Calculated properties

compound; system; method; ionisation energy [eV]
GeO2; (001) film, about 9 Å thick, with Se for the outermost O; r²SCAN; 6.63